the aqueous cleavage of the Si-N bond of Si(OSiH3)2(OH)-NHSiH3 (a cluster model of silicon oxynitride) by HF with H3O⁺, 3 further explicit waters, etchant at 1 mol/L, its parts already together, associative path / ωB97M-V/C-PCM//B3LYP-D4 (remark: this method missed its lab check; the change with temperature is unreliable; ωB97M-V's Si-N barriers are far below those from measured etch rates) / log10 of the Eyring rate constant per bond (s⁻¹) at 80 °C and 1 M preassociated etchant 7.8
the aqueous cleavage of the Si-N bond of Si(NHSiH3)(NH2)2-NH2 (a cluster model of silicon nitride) by acid hydrolysis with H3O⁺, 3 further explicit waters, etchant at 1 mol/L, associative path / PBE0-D3(BJ)/SMD//B3LYP-D4 (remark: this method missed its lab check; the change with temperature is unreliable; ωB97M-V's Si-N barriers are far below those from measured etch rates) / log10(k_Eyring/s⁻¹) per bond at 80 °C with 1 mol/L etchant 9.1 / log10(k_Eyring/s⁻¹) per bond at 160 °C with 1 mol/L etchant 9.7